DFT results

La on Si's site with added H near the interface of nitrided SiO2 on the polar faces of 4H-SiC, depth 2.9 Å into 4H-SiC measured from interface 1, the (0001) Si face of 4H-SiC facing nitrided SiO2; HISS (remark: one site in one model; not checked against measurements); +1/0 CTL referenced to the 4H-SiC VBM: 0.98 eV; 0/-1 CTL referenced to the 4H-SiC VBM: 2.67 eV